First-principles data

r2SCAN+rVV10 gives a gain peak (mostly the antisymmetric C-H stretch of CH3 bonded to C) in the infrared difference spectrum (after less before, reacting groups only, field normal to the surface, 20 cm-1 line width) of the step ZnEt* → Zn* + Et* (earlier: ZnEt2 dissociates at its bond to Et) on Ir(111) (clean) (1.0 nm² supercell) (remark: not checked against measurements; noisy force constants; the product may have lower forms) an IR intensity gained per cell (single-line equivalent at equal height) of 18 km/mol.
r2SCAN+rVV10 predicts that a gain peak (mostly the bend of OH bonded to Al and Si) in the infrared difference spectrum (after less before, reacting groups only, field normal to the surface, 20 cm-1 line width) of the step Al-O-H* + Hf(NMe2)4 → Al-O-Hf(NMe2)3* + HNMe2 (earlier: AlMe3 monomer binds at O-H and loses Me as CH4, then H2O replaces the grafted group's Me with OH, releasing CH4 (twice)) on α-cristobalite SiO2(101) with 4.9 single silanols per nm² (1.6 nm² cell) (remark: not checked against measurements; the product may have lower forms) has an IR intensity gained per cell (single-line equivalent at equal height) of 46 km/mol.
r2SCAN+rVV10 predicts that a gain peak (mostly the As-H stretch of AsH2 bonded to Si) in the infrared difference spectrum (after less before, reacting groups only, field normal to the surface, 20 cm-1 line width) of the step AsH3(g) → AsH2* + H* (at the two atoms of one dimer (bare Si and bare Sn)) on bare Si(001)-2×1 (2.4 nm² supercell) (remark: not checked against measurements; the product may have lower forms) has an IR intensity gained per cell (single-line equivalent at equal height) of 3.1 km/mol.
r2SCAN+rVV10 gives a gain peak (mostly the bend of NH bonded to two Si) in the infrared difference spectrum (after less before, reacting groups only, field normal to the surface, 20 cm-1 line width) of the step N-H* + Hf(NMe2)4 → N-Hf(NMe2)3* + HNMe2 on amorphous Si3N4 with 4.3 NH2/nm² and 4.3 NH/nm² (1.2 nm² supercell) (remark: not checked against measurements; one small patch, and a learned potential made the glass; the product may have lower forms) an IR intensity gained per cell (single-line equivalent at equal height) of 18 km/mol.